DFT results

| Formula | Symmetry | Functional | Result |
|---|---|---|---|
| V3Fe | P4/mmm | r²SCAN | wavelength (dip in reflectance) 430 nm; reflectance (dip in reflectance) 52 % |
| Mg2Rh3Al | Cmmm | r²SCAN | plasma frequency 6.23 eV; rms Fermi velocity 7.68 ×10⁵ m/s; resistivity times mean free path 9.93 ×10⁻¹⁶ Ω m²; lowest plasma frequency 6.00 eV; highest plasma frequency 6.55 eV; resistivity times mean free path along best axis 8.81 ×10⁻¹⁶ Ω m² |
| Ba2Au5Zn5 | Amm2 | r²SCAN | mean Bader charge (Ba) 1.33 e; mean Bader charge (Au) -0.84 e; mean Bader charge (Zn) 0.30 e |
| SrPdCu | Imma | r²SCAN | bulk modulus 75 GPa |
| AgAuSb4 | P21/c | r2SCAN+rVV10 | resistivity times mean free path along worst axis 19.1 ×10⁻¹⁶ Ω m² |
| Rb3ScNp2Te6 | C2/m | r2SCAN+rVV10 | electron mass (along b) 0.39 m_e; electron mass (at 9° from the normal to the bc plane) 0.56 m_e; electron mass (at 9° from c) 0.96 m_e |
| Ce2ThN3 | P-3m1 | r²SCAN | volume 16.9 Å³/atom |
| SrLa3Se4 | Cmmm | r2SCAN+rVV10 | mean Bader basin volume (Sr) 18.8 Å³; mean Bader basin volume (La) 23.7 Å³; mean Bader basin volume (Se) 34.5 Å³ |
| Ba2Gd2Co4O11 | P2/m | r2SCAN+U | mean Bader basin volume (Ba) 21.1 Å³; mean Bader basin volume (Gd) 13.9 Å³; mean Bader basin volume (Co) 8.1 Å³; mean Bader basin volume (O) 11.8 Å³ |
| Ca4PtN | C2/c | r²SCAN | plasma frequency 2.33 eV; rms Fermi velocity 3.56 ×10⁵ m/s; resistivity times mean free path 34.9 ×10⁻¹⁶ Ω m²; lowest plasma frequency 1.38 eV; highest plasma frequency 3.11 eV; resistivity times mean free path along best axis 21.3 ×10⁻¹⁶ Ω m² |
| BaCuGa6 | P4/mmm | r²SCAN | nearest neighbours (Ga–Ga) 2.57 Å; nearest neighbours (Cu–Ga) 2.58 Å; nearest neighbours (Ba–Ga) 3.41 Å |
| Cs2HfI2Br4 | I4/mmm | r2SCAN+rVV10 | energy above hull 7 meV/atom; cohesive energy 3.66 eV/atom; density 4.97 g/cm³; formation energy with spin-orbit coupling -1.756 eV/atom |
| Ni3Zn2Sn2 | R3m | r²SCAN | calculated band gap with spin-orbit coupling 0.00 eV |
| FePoBr6 | P-1 | r2SCAN+U+rVV10 | nearest neighbours (Fe–Br) 2.65 Å; nearest neighbours (Po–Br) 2.77 Å |
| TlCuOsCl6 | C2 | r2SCAN+rVV10 | electrons per atom (filled shells, Tl 6s) 2.0; band centre from the valence band top (filled shells, Tl 6s) -4.34 eV; electrons per atom (filled shells, Tl 6p) 0.7; electrons per atom (filled shells, Cu 3d) 9.6; band centre from the valence band top (filled shells, Cu 3d) -1.95 eV; electrons per atom (filled shells, Os 5d) 6.3 |
| Ta2AgAl3 | P6_3/mmc | r²SCAN | volume 15.8 Å³/atom |